{"formula": "Sr2LaGa2N3", "sg": "I4/mmm", "xc": "r²SCAN", "net moment [μB per atom]": 0.00}
{"formula": "CdHf(CN2)3", "sg": "P-6c2, no. 188", "xc": "r²SCAN", "electronic permittivity by r2SCAN": 3.94}